Calculated properties

amorphous Si3N4 with 4.3 NH2 and 4.3 NH per nm², reaction N-[C4H8O]* + HfCp(NMe2)3 → N-Hf(C5H5)(NMe2)2* + [C4H8O]NMe2* (HfCp(NMe2)3 = (cyclopentadienyl)tris(dimethylamido)hafnium) at a full inhibitor layer of butanal (bound by butanal → C4H8O*; 0.9 per nm²), 1.16 nm² cell, gas at 10 Pa | transition-state theory on optB88-vdW//r2SCAN+rVV10 (remark: not checked against measurements; a structure isn't fully relaxed; from a constrained structure, not a true saddle; its edge-sharing tetrahedra may be unusually reactive; one patch of a glass that a learned potential made; the slab has a lower form; with estimated vibrations) | base-10 logarithm of the unimolecular rate constant from the adsorbed state in s⁻¹ at 250 °C -41.5
a-Al₂O₃ slab with 7.2 surface OH per nm², reaction Mo(MeCp)(CO)2(NO) → Mo(MeCp)(CO)(NO)* + CO (Mo(MeCp)(CO)2(NO) = dicarbonyl(methylcyclopentadienyl)(nitrosyl)molybdenum) at a full inhibitor layer of (dimethylamino)trimethylsilane (bound by SiMe3(NMe2) + H* → SiC3H9* + C2H7N; 2.7 per nm²), 1.11 nm² supercell, gas pressure 10 Pa | transition-state theory on optB88-vdW//r2SCAN+rVV10 (remark: not checked against measurements; an unconfirmed saddle; one patch of a glass that a learned potential made; the slab has a lower form; with estimated vibrations) | base-10 logarithm of the unimolecular rate constant from the adsorbed state in s⁻¹ at 250 °C -14.1
a-Ta₂O₅ slab with 4.7 surface OH per nm², reaction O-H* + Hf(NMe2)4 → O-Hf(NMe2)3* + HNMe2 (Hf(NMe2)4 = tetrakis(dimethylamido)hafnium) at a full inhibitor layer of butanethiol (bound by BuSH + OH* → C4H9S* + H2O; 3.1 per nm²), 1.27 nm² supercell, gas pressure 10 Pa | transition-state theory on rev-vdW-DF2//r2SCAN+rVV10 (remark: not checked against measurements; from a constrained structure, not a true saddle; one patch of a glass that a learned potential made; the slab has a lower form; with estimated vibrations) | base-10 logarithm of the unimolecular rate constant from the adsorbed state in s⁻¹ at 250 °C 5.6
amorphous SiO2 with 4.1 OH per nm², reaction O-[C3H9Si]* + ZrCl4 → O-ZrCl3* + [C3H9Si]Cl at a full inhibitor layer of (dimethylamino)trimethylsilane (bound by SiMe3(NMe2) + H* → SiC3H9* + C2H7N; 2.8 per nm²), 1.45 nm² cell, gas at 10 Pa | transition-state theory on HSE06-D3(BJ)//r2SCAN+rVV10 (remark: not checked against measurements; one patch of a glass that a learned potential made; the slab has a lower form; with estimated vibrations) | base-10 logarithm of the unimolecular rate constant from the adsorbed state in s⁻¹ at 250 °C -5.6
bare Cu(111) slab, reaction Hf(NMe2)4 → Hf(NMe2)3* + NMe2* (Hf(NMe2)4 = tetrakis(dimethylamido)hafnium) at a full inhibitor layer of iodoethane (bound by EtI → C2H5* + I*; 2.7 per nm²), less one molecule per cell,, 1.48 nm² supercell, gas pressure 10 Pa | transition-state theory on rev-vdW-DF2//r2SCAN+rVV10 (remark: not checked against measurements; the inhibitors move aside, over an unknown barrier; with estimated vibrations) | base-10 logarithm of the unimolecular rate constant from the adsorbed state in s⁻¹ at 250 °C -3.6
a-HfO₂ slab with 6.7 surface OH per nm², reaction [C4H9S]* + HfI4 → I* + [C4H9S]HfI3 at a full inhibitor layer of butanethiol (bound by BuSH + OH* → C4H9S* + H2O; 3.3 per nm²), less one molecule per cell,, 1.19 nm² supercell, gas pressure 10 Pa | transition-state theory on optB88-vdW//r2SCAN+rVV10 (remark: not checked against measurements; from a constrained structure, not a true saddle; one patch of a glass that a learned potential made; with estimated vibrations) | base-10 logarithm of the unimolecular rate constant from the adsorbed state in s⁻¹ at 250 °C 11.0
bare W(110), reaction [C5H7O2]* + MoO2Cl2 → Cl* + [C5H7O2]MoO2Cl* at a full inhibitor layer of acetylacetone (enol) (bound by Hacac → C5H7O2* + ½ H2; 2.7 per nm²), 1.48 nm² cell, gas at 10 Pa | transition-state theory on rev-vdW-DF2//r2SCAN+rVV10 (remark: not checked against measurements; an unconfirmed saddle; the top may be a constrained point on the way into the layer; with estimated vibrations) | base-10 logarithm of the unimolecular rate constant from the adsorbed state in s⁻¹ at 400 °C 3.9
bare Ru(0001) slab, reaction Ru(tmm)(CO)3 → Ru(tmm)(CO)2* + CO* (Ru(tmm)(CO)3 = tricarbonyl(trimethylenemethane)ruthenium) at a full inhibitor layer of ethanethiol (bound by EtSH → C2H5S* + ½ H2; 6.3 per nm²), 1.57 nm² supercell, gas pressure 10 Pa | transition-state theory on optB88-vdW//r2SCAN+rVV10 (remark: not checked against measurements; a higher saddle may lie on the way; a spectator ligand has slipped on or left its metal; an unconfirmed saddle; the inhibitors move aside, over an unknown barrier; with estimated vibrations) | base-10 logarithm of the unimolecular rate constant from the adsorbed state in s⁻¹ at 250 °C -13.8